First-principles data

## ZrTiS4 (No. 164), neutral V_Ti, 24-atom cell
PBE+D3(BJ) results
remark: doubtful: the moment doesn't fit the electron count, so bands are partly filled on this k-mesh
net spin moment of the cell: 1.001 μB
largest spin moment on one atom: 0.100 μB

## Si5GeN8 (No. 9), B_Si (site 2 of 5), 1 in 10
DFT (PBEsol) results
remark: doubtful: the moment doesn't fit the electron count, so bands are partly filled on this k-mesh
net spin moment of the cell: 0.515 μB
largest spin moment on one atom: 0.158 μB

## Hf2S3Se (P3m1), Sb substituting for S (site 1 of 3), 1 in 12
PBE+D3(BJ) results
remark: doubtful
net spin moment of the cell: 0.444 μB
largest spin moment on one atom: 0.094 μB

## GaBSb2 (No. 115), neutral B_i, 64-atom cell
r²SCAN+D3(BJ) results
remark: doubtful: the moment doesn't fit the electron count, so bands are partly filled on this k-mesh
net spin moment of the cell: 0.838 μB
largest spin moment on one atom: 0.068 μB

## t-BaSnF4, Sb_Sn, 1 in 4
PBE+D3(BJ) results
remark: doubtful
net spin moment of the cell: 0.333 μB
largest spin moment on one atom: 0.035 μB

## BP, O_P in a sheet, 1 in 16
DFT-LDA results
remark: doubtful
net spin moment of the cell: 0.981 μB

## GeSi2O6 (No. 5), Ga_Si, 25% Ga
DFT (PBE) results
net spin moment of the cell: 1 μB
largest spin moment on one atom: 0.184 μB

## Cs6ZnSnS6 (No. 8), Cl_S (site 2 of 4), 1 in 12
DFT (PBE) results
net spin moment of the cell: 1 μB
largest spin moment on one atom: 0.447 μB

## HfTiO4 (No. 11), neutral F_i, 24-atom cell
DFT (PBEsol) results
net spin moment of the cell: 1 μB
largest spin moment on one atom: 0.169 μB

## hexagonal GaP, neutral V_Ga, 36-atom cell
revPBE+D3(BJ) results
net spin moment of the cell: 1 μB
largest spin moment on one atom: 0.310 μB

## Al3PAs2 (No. 156), Ge_P, 1 in 4
PBEsol0 results
remark: doubtful
net spin moment of the cell: 0.500 μB
largest spin moment on one atom: 0.114 μB

## ZnCdTe2 (I-42d), neutral Zn vacancy, 32-atom cell
DFT (PBEsol) results
remark: doubtful
net spin moment of the cell: 0.160 μB
largest spin moment on one atom: 0.018 μB